Computed values

## hafnium zirconate (space group Pc), Al–Ti defect pair (AlHf–TiHf), polar orthorhombic phase, Hf and Zr in alternate (001) planes, charge 0, spin 1/2, about C1 symmetry, nucleus: Ti with 7 O at 1.84 to 2.71 Å, part of the defect, 2.71 Å from the atom with the most spin
HSE06 results
remark: a lower, rearranged state exists
spin-up minus spin-down electron count in the atom's Voronoi cell: -0.005 electrons
spin-up minus spin-down p occupation in the atom's PAW sphere: -0.001 electrons
d contribution to the site's PAW-sphere spin magnetisation: -0.005 electrons

## gallium mononitride, In–O defect pair (InGa–ON), charge +1, atom: N with 3 Ga at 1.93 to 1.94 Å and 1 In at 2.09 Å, 2.1 Å from the defect
PBEsol ΔSCF on r²SCAN geometries results
remark: such values missed their lab check
N 1s binding energy shift with respect to the pristine bulk: 0.32 eV

## amorphous Ga-Zn oxide (Ga:Zn = 1:1), O atom (bonded to 2 Ga and 2 Zn; 2.88 Å from the defect) at interstitial H (charge -1; as a hydroxyl; nearest metals Zn at 2.5 Å, Zn at 2.6 Å, Zn at 3.0 Å, Ga at 3.0 Å and Zn at 3.2 Å)
r2SCAN results
remark: such values missed their lab check; a learned potential made the glass; metals trap two of the electrons
C_Q(¹⁷O): -3.82 MHz
η (EFG): 0.39

## pristine TiN(100), C atom (bonded to 2 H, N and C; C-N 1.48 Å, C-C 1.52 Å; one of 3 alike) of intact adsorbed Hf(NEtMe)4, surface coverage 0.56 nm⁻²
PBEsol ΔSCF on r²SCAN+rVV10 geometries results
remark: its lab check passed, but had no case like this; the hole is probably overscreened in this small cell
C 1s binding energy (referenced to the Fermi level, calibrated to one measured line): 286.57 eV

## first TS in HF2⁻-mediated Si-Si bond cleavage of the silicon cluster Si(OH)3-SiF3 in water, 3 further explicit waters, etchant at 1 mol/L, associative path; at this point: Si-F forms
B3LYP-D4/C-PCM results
interatomic distance r(Si-Si) for the bond to the departing group: 2.347 Å
imaginary frequency (absolute value): 154 1/cm
internuclear distance of the nascent Si–F bond: 2.324 Å
angle between the forming bond and the leaving-group bond: 175 deg

## amorphous In-Ga-O with In:Ga = 2:1, O atom (bonded to 2 In and 1 Ga; 2.38 Å from the defect) at interstitial H (charge -1; as a hydroxyl; nearest metals Ga at 2.4 Å, In at 2.7 Å, In at 2.8 Å, Ga at 2.8 Å and In at 3.0 Å)
LAK on r²SCAN geometries results
remark: such values missed their lab check; a learned potential made the glass; it may ionize in a larger cell; metals trap two of the electrons, and in HSE06 such forms are almost never as stable as charge +1
C_Q(¹⁷O): 3.65 MHz

## interstitial O near the a-SiO2/a-InGaZnO4 interface, 5.1 Å into a-InGaZnO4 from interface 1, q = +2: 1 O neighbours, q = 0: 1 Ga + 1 In + 1 Zn neighbours
HSE06 results
remark: one site in one model; its depth differs with its charge
M_tot (spin) for charge state +2: 2 μ_B
d_min of the O atom (bond to O, q = +2): 1.189 Å
IAO-based partial atomic charge on O at total charge +2: 0.00 e
maximum Hirshfeld spin moment on a single atom (O), charge state +2: 1.04 μ_B

## hydroxylated anatase TiO2(001) with 4.7 terminal OH/nm², reaction O-H* + O-Ti(OtBu)3* → (O)2Ti(OtBu)2* + tBuOH (later ligand exchange; following O-H* + Ti(OtBu)4 → O-Ti(OtBu)3* + tBuOH; the grafted Ti is bonded to one O and one OH of the surface), 1.28 nm² supercell
ωB97M-V//r²SCAN+rVV10 results
remark: not checked against measurements
reaction energy with products at infinite separation: 1.53 eV
ΔEr at the best site identified, products at infinite separation: 0.62 eV
energy change of reaction up to the adsorbed products: 0.13 eV
product desorption energy: 1.40 eV

## β-Ga2O3 (space group C2/m), vacancy of O next to a vacancy of O, charge +1, spin 1/2, on the O site with 3 Ga at a mean 1.91 Å and the O site with 3 Ga at a mean 1.87 Å, about C1 symmetry, nucleus: Ga with 5 O at 1.90 to 2.03 Å, 3.42 Å from the atom with the most spin
PBEsol on HSE06 geometries results
remark: this charge is never the stable one
CQ(⁶⁹Ga): 24.2 MHz
spin-up minus spin-down electron count in the atom's Voronoi cell: 0.031 electrons

## otherwise H-covered 3C-SiC(001)-2×1, reaction SiH3* + H* → SiH2* + H2(g) (elimination from an adsorbed fragment; the group's H leaves with the other site's H) at the two atoms of one dimer (Si-SiH3 and Si-H), 1.52 nm² cell
HSE06-D3(BJ)//r²SCAN+rVV10 results
remark: not checked against measurements
ΔEr at the best site identified, products at infinite separation: 1.98 eV

## isolated Al adatom on Al(111) with 0.25 ML of Cu substituted into the surface layer
r²SCAN+rVV10 results
remark: this method missed its lab check on metal adatoms; the added element's arrangement is assumed
Ead, free-atom reference (negative for exothermic adsorption): -3.348 eV

## initially bare monoclinic WO3(001), after replacing 1.8 O per nm² by 2 Br each, reaction O(surface) + Br2(g) → 2 Br(surface) + 1/2 O2(g), 1.08 nm² cell
HSE06//r²SCAN+rVV10 results
remark: not checked against measurements
mean energy of reaction for building up this coverage from zero: 1.35 eV